Relaxed structures from a DFT study of these cases:
- Zn in place of one Si atom in the top plane of the Si-terminated C49-TiSi2(021) surface; axes a < c < b
- Zn in place of one Si atom 0.3 Å below the Si-terminated C49-TiSi2(021) surface; axes a < c < b
- Zn in place of one Si atom 5.1 Å below the Si-terminated C49-TiSi2(021) surface; axes a < c < b
- Zn in place of one Si atom 5.4 Å below the Si-terminated C49-TiSi2(021) surface; axes a < c < b

They can include metastable forms, forms that only their symmetry keeps from distorting, and reference structures, such as a clean host or a free molecule. Many lattices were held, and may come from another functional. Learned potentials proposed many of the starting structures, and made any amorphous part.

A slab (47 Si, 24 Ti and 1 Zn atoms), relaxed in rev-vdW-DF2 with the first 24 atoms held:
72
Lattice="9.3262 0 0 -3.2944 8.7249 0 0 0 25.3" pbc="T T F"
Si 5.663 0.383 5.5
Si 7.674 3.291 5.5
Si 0.358 6.2 5.5
Si 3.088 2.163 5.871
Si 5.099 5.072 5.871
Si -2.217 7.98 5.871
Ti 8.273 0.728 6.526
Ti 0.958 3.636 6.526
Ti 2.968 6.545 6.526
Ti 5.544 2.615 6.798
Ti -1.771 5.523 6.798
Ti 0.239 8.431 6.798
Si 1.403 1.179 7.454
Si 3.414 4.087 7.454
Si 5.425 6.996 7.454
Si 6.144 0.051 7.824
Si 8.154 2.959 7.824
Si 0.839 5.868 7.824
Si 4.296 1.328 8.66
Si 6.307 4.237 8.66
Si -1.009 7.145 8.66
Si 9.037 0.2 9.031
Si 1.721 3.109 9.031
Si 3.732 6.017 9.031
Ti 6.913 1.668 9.701
Ti -0.403 4.577 9.701
Ti 1.61 7.484 9.698
Ti 2.172 0.648 10.009
Ti 4.187 3.553 10.005
Ti 6.197 6.461 10.005
Si 0.046 2.117 10.632
Si 2.06 5.024 10.635
Si 4.07 7.931 10.635
Si 4.777 0.996 10.986
Si 6.787 3.904 10.986
Si -0.528 6.812 10.986
Si 2.953 2.262 11.871
Si 4.957 5.17 11.856
Si -2.357 8.072 11.871
Si 7.666 1.146 12.227
Si 0.352 4.057 12.227
Si 2.365 6.961 12.233
Ti 5.546 2.613 12.847
Ti -1.769 5.522 12.847
Ti 0.244 8.428 12.837
Ti 0.805 1.593 13.134
Ti 2.829 4.507 13.144
Ti 4.826 7.395 13.144
Si 5.996 0.151 13.815
Si 8 3.066 13.818
Si 0.693 5.97 13.815
Si 3.488 1.865 14.204
Si 5.475 4.812 14.195
Si -1.796 7.712 14.204
Si 8.947 0.271 14.984
Si 1.624 3.168 14.983
Si 3.675 6.057 15.112
Si 6.289 2.105 15.476
Si -1.032 5.006 15.477
Si 0.994 7.909 15.492
Ti 2.118 0.685 16.02
Ti 4.144 3.545 15.959
Ti 6.19 6.504 15.959
Ti -0.52 2.509 16.284
Ti 1.45 5.419 16.256
Ti 3.485 8.363 16.256
Si 4.691 1.068 17.014
Si 6.657 3.994 17.01
Si -0.626 6.868 17.014
Si 9.119 0.069 17.309
Si 1.872 3.078 17.309
Zn 3.701 6.038 17.707

A slab (47 Si, 24 Ti and 1 Zn atoms), relaxed in rev-vdW-DF2 with the first 24 atoms held:
72
Lattice="9.3262 0 0 -3.2944 8.7249 0 0 0 25.3" pbc="T T F"
Si 5.663 0.383 5.5
Si 7.674 3.291 5.5
Si 0.358 6.2 5.5
Si 3.088 2.163 5.871
Si 5.099 5.072 5.871
Si -2.217 7.98 5.871
Ti 8.273 0.728 6.526
Ti 0.958 3.636 6.526
Ti 2.968 6.545 6.526
Ti 5.544 2.615 6.798
Ti -1.771 5.523 6.798
Ti 0.239 8.431 6.798
Si 1.403 1.179 7.454
Si 3.414 4.087 7.454
Si 5.425 6.996 7.454
Si 6.144 0.051 7.824
Si 8.154 2.959 7.824
Si 0.839 5.868 7.824
Si 4.296 1.328 8.66
Si 6.307 4.237 8.66
Si -1.009 7.145 8.66
Si 9.037 0.2 9.031
Si 1.721 3.109 9.031
Si 3.732 6.017 9.031
Ti 6.915 1.667 9.704
Ti -0.401 4.576 9.704
Ti 1.61 7.483 9.702
Ti 2.173 0.647 10.01
Ti 4.188 3.556 10.002
Ti 6.195 6.459 10.002
Si 0.047 2.116 10.631
Si 2.061 5.025 10.635
Si 4.069 7.93 10.635
Si 4.778 1.001 10.987
Si 6.785 3.906 10.989
Si -0.533 6.81 10.987
Si 2.948 2.273 11.858
Si 4.951 5.174 11.851
Si -2.369 8.073 11.858
Si 7.673 1.146 12.223
Si 0.354 4.051 12.223
Si 2.367 6.96 12.232
Ti 0.239 8.432 12.829
Ti 5.545 2.615 12.854
Ti -1.772 5.522 12.854
Ti 0.809 1.59 13.138
Ti 2.839 4.511 13.153
Ti 4.825 7.384 13.153
Si 6.012 0.155 13.807
Si 8.002 3.065 13.818
Si 0.695 5.954 13.808
Si 3.47 1.887 14.184
Si 5.445 4.832 14.188
Si -1.824 7.721 14.183
Si 8.936 0.266 14.983
Si 1.624 3.179 14.983
Si 3.686 6.049 15.217
Si 0.975 7.923 15.368
Si 6.299 2.108 15.496
Si -1.03 4.996 15.496
Ti 2.114 0.688 15.995
Ti 4.154 3.552 15.976
Ti 6.187 6.492 15.975
Ti 1.443 5.438 16.241
Ti 3.465 8.363 16.241
Ti -0.511 2.503 16.276
Si 4.615 1.113 16.954
Si 6.669 3.987 17.02
Si -0.694 6.923 16.954
Si 9.103 0.061 17.303
Si 1.874 3.096 17.303
Zn 1.607 7.486 18.014

A slab (47 Si, 24 Ti and 1 Zn atoms), relaxed in rev-vdW-DF2 with the first 24 atoms held:
72
Lattice="9.3262 0 0 -3.2944 8.7249 0 0 0 25.3" pbc="T T F"
Si 5.663 0.383 5.5
Si 7.674 3.291 5.5
Si 0.358 6.2 5.5
Si 3.088 2.163 5.871
Si 5.099 5.072 5.871
Si -2.217 7.98 5.871
Ti 8.273 0.728 6.526
Ti 0.958 3.636 6.526
Ti 2.968 6.545 6.526
Ti 5.544 2.615 6.798
Ti -1.771 5.523 6.798
Ti 0.239 8.431 6.798
Si 1.403 1.179 7.454
Si 3.414 4.087 7.454
Si 5.425 6.996 7.454
Si 6.144 0.051 7.824
Si 8.154 2.959 7.824
Si 0.839 5.868 7.824
Si 4.296 1.328 8.66
Si 6.307 4.237 8.66
Si -1.009 7.145 8.66
Si 9.037 0.2 9.031
Si 1.721 3.109 9.031
Si 3.732 6.017 9.031
Ti 6.912 1.669 9.7
Ti -0.405 4.578 9.699
Ti 1.607 7.486 9.7
Ti 2.174 0.647 10.004
Ti 4.184 3.554 10.004
Ti 6.192 6.465 10.004
Si 0.047 2.118 10.632
Si 2.056 5.025 10.632
Si 4.062 7.937 10.63
Si 4.781 0.993 10.99
Si 6.787 3.901 10.987
Si -0.525 6.813 10.987
Si 2.96 2.252 11.867
Si 4.961 5.169 11.857
Si -2.357 8.074 11.857
Si 7.663 1.15 12.228
Si 0.357 4.051 12.228
Si 2.357 6.966 12.228
Ti -1.755 5.512 12.842
Ti 5.549 2.615 12.855
Ti 0.24 8.426 12.855
Ti 0.815 1.589 13.127
Ti 2.822 4.492 13.127
Ti 4.816 7.417 13.121
Si 5.973 0.169 13.837
Si 8.004 3.061 13.831
Si 0.691 5.972 13.831
Si 3.466 1.902 14.213
Si 5.507 4.825 14.179
Si -1.842 7.685 14.179
Si 8.914 0.271 14.969
Si 1.611 3.184 14.998
Si 3.622 6.106 14.969
Si 6.3 2.111 15.507
Si -1.032 5.012 15.495
Si 0.978 7.901 15.507
Ti 2.031 0.634 15.945
Ti 4.146 3.692 15.945
Ti 6.14 6.501 15.986
Ti 3.516 8.315 16.243
Ti -0.52 2.523 16.284
Ti 1.477 5.411 16.284
Zn 4.436 1.231 17.024
Si 6.684 3.956 17.049
Si -0.612 6.892 17.049
Si 9.141 0.105 17.294
Si 1.938 2.958 17.315
Si 3.857 5.953 17.294

A slab (47 Si, 24 Ti and 1 Zn atoms), relaxed in rev-vdW-DF2 with the first 24 atoms held:
72
Lattice="9.3262 0 0 -3.2944 8.7249 0 0 0 25.3" pbc="T T F"
Si 5.663 0.383 5.5
Si 7.674 3.291 5.5
Si 0.358 6.2 5.5
Si 3.088 2.163 5.871
Si 5.099 5.072 5.871
Si -2.217 7.98 5.871
Ti 8.273 0.728 6.526
Ti 0.958 3.636 6.526
Ti 2.968 6.545 6.526
Ti 5.544 2.615 6.798
Ti -1.771 5.523 6.798
Ti 0.239 8.431 6.798
Si 1.403 1.179 7.454
Si 3.414 4.087 7.454
Si 5.425 6.996 7.454
Si 6.144 0.051 7.824
Si 8.154 2.959 7.824
Si 0.839 5.868 7.824
Si 4.296 1.328 8.66
Si 6.307 4.237 8.66
Si -1.009 7.145 8.66
Si 9.037 0.2 9.031
Si 1.721 3.109 9.031
Si 3.732 6.017 9.031
Ti 6.906 1.673 9.634
Ti -0.408 4.587 9.695
Ti 1.596 7.486 9.695
Ti 2.178 0.649 9.999
Ti 4.186 3.554 9.996
Ti 6.194 6.458 9.999
Si 0.048 2.117 10.633
Si 2.053 5.028 10.63
Si 4.068 7.933 10.633
Si 4.835 1 11.007
Si 6.805 3.849 11.007
Si -0.552 6.829 10.988
Si 2.977 2.256 11.866
Si 4.973 5.143 11.866
Si -2.406 8.111 11.858
Zn 7.653 1.157 12.207
Si 0.336 4.058 12.223
Si 2.354 6.977 12.223
Ti -1.781 5.532 12.845
Ti 0.227 8.437 12.844
Ti 5.497 2.647 12.886
Ti 0.859 1.622 13.147
Ti 2.809 4.506 13.138
Ti 4.818 7.348 13.147
Si 5.993 0.168 13.811
Si 7.992 3.059 13.811
Si 0.672 5.982 13.811
Si 3.462 1.898 14.22
Si 5.479 4.816 14.22
Si -1.856 7.731 14.196
Si 8.883 0.306 14.943
Si 1.611 3.195 15.007
Si 3.612 6.089 15.007
Si 6.26 2.12 15.489
Si -1.059 5.023 15.464
Si 0.959 7.942 15.463
Ti 2.09 0.692 16.002
Ti 4.117 3.602 16.015
Ti 6.122 6.526 16.002
Ti -0.554 2.54 16.294
Ti 1.448 5.446 16.28
Ti 3.46 8.347 16.294
Si 4.658 1.069 17.036
Si 6.677 3.989 17.036
Si -0.641 6.892 17.021
Si 9.124 0.14 17.276
Si 1.819 3.048 17.325
Si 3.823 5.947 17.325

A slab (47 Si, 24 Ti and 1 Zn atoms), relaxed in rev-vdW-DF2 with the first 24 atoms held:
72
Lattice="9.3262 0 0 -3.2944 8.7249 0 0 0 25.3" pbc="T T F"
Si 5.663 0.383 5.5
Si 7.674 3.291 5.5
Si 0.358 6.2 5.5
Si 3.088 2.163 5.871
Si 5.099 5.072 5.871
Si -2.217 7.98 5.871
Ti 8.273 0.728 6.526
Ti 0.958 3.636 6.526
Ti 2.968 6.545 6.526
Ti 5.544 2.615 6.798
Ti -1.771 5.523 6.798
Ti 0.239 8.431 6.798
Si 1.403 1.179 7.454
Si 3.414 4.087 7.454
Si 5.425 6.996 7.454
Si 6.144 0.051 7.824
Si 8.154 2.959 7.824
Si 0.839 5.868 7.824
Si 4.296 1.328 8.66
Si 6.307 4.237 8.66
Si -1.009 7.145 8.66
Si 9.037 0.2 9.031
Si 1.721 3.109 9.031
Si 3.732 6.017 9.031
Ti 6.915 1.667 9.707
Ti -0.409 4.588 9.703
Ti 1.595 7.487 9.703
Ti 2.207 0.67 9.961
Ti 4.179 3.558 10.016
Ti 6.185 6.423 9.961
Si 2.046 5.033 10.635
Si 0.06 2.1 10.653
Si 4.088 7.927 10.653
Si 4.775 1.002 10.994
Si 6.782 3.904 10.994
Si -0.613 6.872 10.986
Zn -2.481 8.162 11.809
Si 2.929 2.243 11.881
Si 4.968 5.192 11.881
Si 7.664 1.149 12.245
Si 0.332 4.079 12.23
Si 2.333 6.974 12.23
Ti 5.523 2.629 12.86
Ti -1.793 5.523 12.861
Ti 0.231 8.451 12.861
Ti 2.809 4.506 13.141
Ti 0.789 1.655 13.193
Ti 4.762 7.403 13.193
Si 5.967 0.169 13.826
Si 7.981 3.083 13.826
Si 0.657 5.993 13.822
Si -1.912 7.769 14.146
Si 3.458 1.908 14.23
Si 5.469 4.816 14.23
Si 8.899 0.295 15.013
Si 1.603 3.212 15.018
Si 3.593 6.091 15.018
Si 6.25 2.127 15.493
Si -1.069 5.047 15.482
Si 0.933 7.943 15.482
Ti 2.081 0.697 16.018
Ti 4.103 3.611 16.03
Ti 6.115 6.532 16.018
Ti -0.566 2.546 16.293
Ti 1.439 5.453 16.31
Ti 3.45 8.355 16.293
Si 4.651 1.076 17.041
Si 6.668 3.994 17.041
Si -0.655 6.901 17.039
Si 9.113 0.148 17.336
Si 1.804 3.05 17.334
Si 3.816 5.961 17.334
